First-principles data

solid Co(C9H21Si2)2 (C9H21Si2 has SMILES C[Si](C)(C)C=C[CH-][Si](C)(C)C), molecular crystal, space group P21/c, 4 formula units per primitive cell / rev-vdW-DF2 / average cobalt–carbon bond length: 2.032 angstrom / shortest H···H contact between neighboring molecules: 2.16 angstrom / shortest C···H contact between neighbouring molecules: 2.75 angstrom / shortest Si···H contact between neighbouring molecules: 3.34 angstrom